gas-phase dissociation GaMe2Ph⁻ → GaMePh⁻ + CH3
functional: ωB97M-V//ωB97X-D3(BJ)
remark: not checked against measurements
fragmentation energy at 0 K: 2.07 eV

α-Al2O3 (R-3c), Mo on Al's site, in its lowest form at each charge
functional: HSE06
remark: not checked against measurements
trace of the relaxation volume tensor for q = -1, EF at the VBM: 10.9 Å^3
Ω_rel for q = -1 with EF at the conduction-band minimum: 2.7 Å^3

freestanding ZrO2 membrane with (010) faces and 4 cation layers, derived from the monoclinic P21/c polymorph, bare
functional: r2SCAN+rVV10
remark: not checked against measurements; the film left that phase as it relaxed, and what it became depends on the search
CN_eff (cation layer 1 from the surface, two-face average): 5.2
CN_eff (cation layer 2 from the surface, two-face average): 6.2

Hf0.5Zr0.5O2 in the polar orthorhombic Pca2_1 structure with Al replacing 6.25% and Gd replacing 6.25% of the cations, charge-balanced by vacancies on 3.12% of the O sites, stress-free, one quasi-random Hf14Zr14Al2Gd2O62 cell
functional: LDA
remark: linear only in small fields
average low-frequency dielectric constant at constant strain: 31.4
ε11^S (static, a = long axis): 21.5
b-axis static k value at fixed strain: 28.4
clamped static relative permittivity along the polar axis c: 44.2

rhombohedral aluminum fluoride, substitutional tungsten impurity at the aluminum site (WAl)
functional: r2SCAN with HSE06 band edges
remark: spin-orbit coupling matters here, and is left out; less sure for a partly filled d or f shell; an unsure finite-size correction; a charge may not be stable; the host's gap may be too narrow
trap level Et − Ev (2−/1−): 9.95 eV
trap depth Ec − Et (2−/1−): 0.57 eV

isolated neutral O–Zr diatomic system, lowest electronic state found, head-on collision, by centre-of-mass energy
functional: scalar-relativistic MP2
remark: not checked against measurements; less sure, as one determinant describes the pair poorly
minimum approach distance at an energy of 300 eV: 0.644 Å

ionizing collision of an electron with a free PbOCl molecule producing PbCl + O⁺ + 2e
functional: CCSD(T)//ωB97X-D3(BJ)
remark: not checked against measurements
thermochemical threshold at 0 K: 16.12 eV

clean (110) facet of W, reaction Hf(NEtMe)4 → Hf(NEtMe)3* + NEtMe* (Hf(NEtMe)4 = tetrakis(ethylmethylamido)hafnium), 1.13 nm² cell
functional: r2SCAN+rVV10
remark: not checked against measurements
E(adsorbed products) − E(separated reactants), with the surface annealed: -3.97 eV

La2B3Br (P-6m2)
functional: r²SCAN
cell parameter a: 7.856 Å
c lattice constant: 8.554 Å

Al7BN8 (Cm), substitutional tungsten impurity at the aluminum site (WAl), an ordered alloy, on the 4b site with 4 N neighbours at a mean 1.90 Å
functional: DD-RSH-CAM
maximum stable charge state: 3 e

gas-phase ion-pair formation e⁻ + ZrCpMe → ZrMe⁺ + Cp⁻ + e⁻
functional: CCSD(T)//ωB97X-D3(BJ)
remark: not checked against measurements
thermochemical threshold at 0 K: 9.08 eV

one H2O molecule on free-standing graphene with a divacancy whose 4 rim atoms are replaced by O
functional: RPBE-D3(0) on r2SCAN+rVV10 geometries
remark: r2SCAN+rVV10 missed its lab check on the few such cases measured; partly strain, at r2SCAN+rVV10's lattice constant
transition-state energy ETS for crossing the membrane, relative to the free gas: 4.15 eV
permeation barrier from the physisorbed state: 4.37 eV